First-principles data

crystal; space group; functional; heat of formation [eV per atom]
InAl2P2Sb; Imm2, #44; PET-OMAD-S (machine-learned potential); -0.3